Simulation summary

With B3LYP-D4/C-PCM with 12 explicit outer waters, we obtain for [Ag(C3H2O4)(H2O)]− in water (T-shaped, singlet, ligand bound by 2 carboxyl O; ligand, in any protonation state: malonate) an average Ag–O(carboxyl) bond length of 2.461 angstrom, an average Ag–O distance to the coordinated water molecules of 2.193 angstrom, a number of solute–outer water hydrogen bonds with the solute as donor of 2 and a number of hydrogen bonds accepted from outer-sphere water molecules of 8.
Calculations on atomic phosphorus adsorbed on IrAl(110) exposing both Al and Ir atoms with RPBE//rev-vdW-DF2 (remark: the same calculation in rev-vdW-DF2 missed its lab check) yield a formation energy (reference species: PH3(g), H2(g)) of -1.02 eV.
Calculations on wurtzite Al0.75Sc0.25N with Y on 16.7% of the cation sites (stress-free, one quasi-random Al28Sc12Y8N48 cell) with r2SCAN+rVV10 (remark: not checked against measurements) yield a unit-cell edge length a of 3.352 angstrom and a unit-cell edge c of 5.059 angstrom.
With B2GP-PLYP-D3(BJ)//ωB97X-D3(BJ), we obtain for electron-impact dissociative attachment of RhOF2 gas forming RhOF and F⁻ (remark: not checked against measurements) a thermodynamic threshold energy at 0 K of 0.15 eV.